Calculated properties

Q: What does HISS give for the (F_{O}–V_{Zn}) defect complex in ZnO (overall spin moment 1 μB when the defect charge is 0, 0 μB when it is -1) (remark: such barriers missed their lab check, and real ones can be far lower)?
A: The classical capture barrier from the configuration-coordinate curves (electron capture at charge 0) is 0.24 eV, the Marcus capture barrier (electron capture at charge 0) is 0.35 eV and the Marcus capture barrier (hole capture at charge -1) is 0.02 eV.

Q: What does DFT-r2SCAN give for Na_i at the 30° Si-core Shockley partial in SiC in F-43m (Burgers vector 1/6⟨112⟩, line along ⟨110⟩, glide plane (111), core structure: glide set, with its core atoms paired along the line, one defect per 12.3 Å of line) (remark: this method missed its lab check in Si)?
A: The binding energy to the dislocation (positive if they attract, charge +1) is 3.94 eV.

Q: What does ωB97M-V//ωB97X-D3(BJ) give for the gas-phase abstraction Rh(EtCp)(CO)2 + Br → Rh(cyclo[C(CHCH3)CHCHCHCH])(CO)2 + HBr (remark: this method missed its lab check on transition metals' reaction enthalpies)?
A: The reaction enthalpy at 298 K is 11.3 kJ/mol, the Gibbs energy of reaction at 100 °C and 1 bar is -1.2 kJ/mol, the Gibbs energy of reaction at 200 °C and 1 bar is -4.6 kJ/mol, the Gibbs energy of reaction at 300 °C and 1 bar is -8.1 kJ/mol and the Gibbs energy of reaction at 400 °C and 1 bar is -11.6 kJ/mol.

Q: What does PBEsol ΔSCF on r²SCAN+rVV10 geometries give for a surface O atom (bonded to 2 Ti, and to B of the adsorbate; level with the adsorbate-free surface's top heavy atom) beside intact adsorbed BF3 on clean (101)-oriented anatase-type TiO2 surface (θ = 0.86 nm⁻²) (remark: its lab check passed, but had no case like this)?
A: The core-level O 1s binding energy (from the vacuum level of the adsorbate-free surface, calibrated to one measured line) is 536.38 eV and the core-level O 1s binding-energy shift (relative to the substrate's own line) is 0.71 eV.

Task: estimate the HSE06 on r²SCAN geometries result for an O atom (bonded to 4 Zn; 3.66 Å from the defect) at interstitial H (charge -1; as a hydroxyl; nearest metals Zn at 2.2 Å, Zn at 2.4 Å, In at 2.5 Å, Zn at 2.7 Å and In at 2.7 Å) in amorphous In-Ga-Zn-O (In:Ga:Zn = 5:1:6) (remark: such values missed their lab check; a learned potential made the glass; it may ionize in a larger cell; metals trap two of the electrons, and in HSE06 such forms are almost never as stable as charge +1).
Answer: quadrupole coupling C_Q of ¹⁷O 2.00 MHz

Q: What does HSE06 (relaxed in HSE06) give for amorphous InGaZnO4 (quenching rate = 270 K/ps) with one O atom replaced by Cl (nearest neighbors of the original O atom: Ga (1.83 Å), Zn (2.02 Å), In (2.14 Å), In (2.21 Å)) (remark: a learned potential made the glass; not checked against measurements; one site in one model)?
A: The Fermi level, counted upwards from the conduction band minimum, at which the ion takes two electrons and parts into a neutral O vacancy and a distant ion (charge +1) is -0.35 eV.

Q: What does r²SCAN on HSE06 geometries give for Be on Ga's site next to Ca on Ga's site in β-Ga2O3 in C2/m (charge -1, spin 1/2, on the Ga site with 4 O at a mean 1.84 Å and the Ga site with 6 O at a mean 2.00 Å, about C1 symmetry, nucleus: O with 1 Be at 1.73 Å, 1 Ga at 2.06 Å and 1 Ca at 2.33 Å, with the most spin)?
A: The quadrupole coupling eQVzz/h of ¹⁷O is -13.1 MHz and the net spin on the atom (in its Voronoi cell) is 0.784 electrons.

Q: What does rev-vdW-DF2//r²SCAN+rVV10 give for the etch step (*NH)SiF3 + H2O(g) → *NH2 + SiF3(OH)(g) (H2O breaking the last Si-N back bond) on α-cristobalite SiO2 cut along the (101) plane and hydroxylated to 4.9 Q³ Si–OH groups per nm² (1.63 nm² slab model) (remark: r2SCAN+rVV10 missed its lab check on barriers; the reference surface relaxed to a lower form)?
A: The transition-state energy (relative to the separated reactants) is 0.65 eV.